Computed values

monoclinic lithium lanthanum iodide (Li₃LaI₆) (space group C2/m, #12), Te incorporated on the I sublattice by r2SCAN+rVV10 -> emission FWHM at room temperature 0.49 eV, defect electron-phonon coupling strength (Huang-Rhys S) 38.5
orthorhombic Th₃CN₂ (space group Immm, #71) by PBE -> volume 18.0 Å³/atom
C: diamond with 1 B and 1 S added, and 4 C removed, structure 20b916 by our DFT code (PBEsol) -> energy relative to the starting structure 0.38 eV
Ca3BiBr3 (space group Pm-3m) by r2SCAN+rVV10 -> D_calc 4.14 g cm⁻³, ΔE vs. competing phases 19 meV per atom, energy of cohesion 3.81 eV atom⁻¹
half-Heusler ZrCoSb (space group F-43m) by r2SCAN -> magnetization M 0.00 Bohr magnetons per atom
LaPaO4 (space group I41/amd) by r2SCAN -> D_calc 8.56 g cm⁻³, ΔE vs. competing phases 36 meV per atom, energy of cohesion 7.56 eV atom⁻¹
cubic lanthanum technetium silicide (LaTcSi) (space group P2₁3, #198) by r2SCAN -> ΔE_f -0.34 eV atom⁻¹
monoclinic lead tin iodide (PbSnI₄) (space group C2/m, #12) by G₀W₀@r2SCAN -> quasi-particle gap from single-shot GW 3.11 eV
monoclinic Ti-Au-Cd compound TiAu₅Cd (space group Cm, #8) by r2SCAN -> D_calc 15.39 g cm⁻³, ΔE vs. competing phases 33 meV per atom, energy of cohesion 3.53 eV atom⁻¹, density of states at the Fermi level 0.34 per eV per atom
Ba2CuO2Br (space group Pmmn) by r2SCAN+rVV10 -> magnetization M 0.00 Bohr magnetons per atom
trigonal calcium iridium boride (Ca₂IrB) (space group P3̄m1, #164) by r2SCAN -> volume 20.5 Å³/atom
rhombohedral AcSBr (space group R3̄m, #166) by r2SCAN+rVV10 -> volume 31.6 Å³/atom
H₃C–Si–CH₂–Si(NH)–OH surface dimer under −1% strain by Quantum ESPRESSO (PBE, equivalent core) -> O 1s XPS peak shift 0.46 eV, Si 2p core-level shift of the left atom 0.70 eV
cubic Ba-Ir compound BaIr₂ (space group Fd3̄m, #227) by r2SCAN -> computed band gap 0.00 eV
scheelite LaNbO₄ by r2SCAN -> magnetization M 0.00 Bohr magnetons per atom
Li2Ca4O5 (space group P-3m1) by r2SCAN -> computed band gap 4.24 eV